Simulation summary

Compound  Symmetry  Theory  Result
VOF3 (vanadyl trifluoride)  P2_12_12_1, no. 19  r2SCAN + SOC  valence-band spin splitting Δ_v 0.00 meV; spin-splitting energy ΔE (CB) 4 meV
La-Y-Co compound LaYCo  P2_1/m, no. 11  r2SCAN  interband contribution to ε_2 at 0.5 eV 58; interband contribution to ε_2 at 0.75 eV 38; interband contribution to ε_2 at 1 eV 29; interband contribution to ε_2 at 1.25 eV 26; interband contribution to ε_2 at 1.5 eV 25; interband contribution to ε_2 at 2 eV 18
KFeP2O7 (potassium iron(III) diphosphate)  P2_1/c, no. 14  r2SCAN+U  number of 2p electrons per oxygen atom in filled states 5.1; VBM-referenced center of mass of the occupied O 2p partial DOS -2.87 eV
Li2FeF6 (lithium iron fluoride)  P4_2/mnm, no. 136  r2SCAN+U  separation of the two highest valence bands in the VBM spin channel 0.00 eV
thiospinel CoRh2S4  Fd-3m, no. 227  r2SCAN  E_f -0.61 eV/atom
Hf3BN2  Immm, no. 71  r2SCAN  modulus of elasticity in shear 181 GPa; modulus of elasticity 434 GPa; Poisson ratio 0.20; crystallographic density D_x 12.9 g/cm^3; bulk modulus under hydrostatic loading 241 GPa; universal elastic anisotropy index 0.03
Ni-Au-In compound Ni4AuIn  F-43m, no. 216  r2SCAN  N(E_F) 0.77 per eV per atom
Co3InN (cobalt indium nitride)  Pm-3m, no. 221  r2SCAN  Fermi-level DOS projected onto Co 3d orbitals (per eV per Co atom) 0.47; Fermi-level DOS projected onto In 5s orbitals (per eV per In atom) 0.037; Fermi-level DOS projected onto In 5p orbitals (per eV per In atom) 0.034; Fermi-level DOS projected onto N 2p orbitals (per eV per N atom) 0.053
K3Cr2VTe6  C2/m  r2SCAN+rVV10  number of 3p electrons per potassium atom in filled states 6.0; occupied K 3p band center relative to the Fermi level -14.64 eV; number of 3d electrons per chromium atom in filled states 4.8; occupied Cr 3d band center relative to the Fermi level -2.16 eV; number of 3d electrons per vanadium atom in filled states 3.7; occupied V 3d band center relative to the Fermi level -1.44 eV
PdPt4Sb (palladium platinum antimonide)  P-1, no. 2  r2SCAN  average Bader charge of Pd 0.06 e; average Bader charge of Pt -0.27 e; average Bader charge of Sb 1.01 e
Ca2YbAsCl3  P4/mmm, no. 123  r2SCAN+rVV10  distance between the nearest calcium and chlorine atoms 2.84 Å; distance between the nearest ytterbium and arsenic atoms 2.84 Å
Y3RhPt2Al2Sn  Amm2, no. 38  r2SCAN  distance between the nearest rhodium and aluminum atoms 2.58 Å; distance between the nearest rhodium and tin atoms 2.76 Å; distance between the nearest platinum and aluminum atoms 2.79 Å; distance between the nearest yttrium and rhodium atoms 2.87 Å; distance between the nearest yttrium and platinum atoms 2.88 Å